DFT results

Crystal, Space group, Theory, Result
trigonal Mg3CuZn2O6, P3m1, MACE-MPA-0 (machine-learned potential), G_Hill 37.83 GPa; Young's modulus (Voigt–Reuss–Hill average) 103.2 GPa; c11 191.8 GPa; c12 112.1 GPa; c13 96.69 GPa; c33 154.0 GPa
TaNbN, P3m1, PET-OMAD-S (machine-learned potential), G_Hill 87.17 GPa; Young's modulus (Voigt–Reuss–Hill average) 233.9 GPa; c11 382.2 GPa; c12 152.2 GPa; c13 190.7 GPa; c33 392.6 GPa
monoclinic InAlGaP3, Cm, PET-MAD-S 1.6 (machine-learned potential), G_Hill 41.35 GPa; Young's modulus (Voigt–Reuss–Hill average) 104.7 GPa; isotropic Poisson ratio (VRH) 0.266; Vickers hardness (empirical model) 6.244 GPa; longitudinal wave speed cL in a polycrystal 5.833 km/s; transverse sound velocity vt of the polycrystalline aggregate 3.293 km/s
WSiC2, R3m, PET-OMat-S (machine-learned potential), G_Hill 78.91 GPa; Young's modulus (Voigt–Reuss–Hill average) 211.1 GPa; c11 336.8 GPa; c12 166.8 GPa; c13 121.0 GPa; c33 460.8 GPa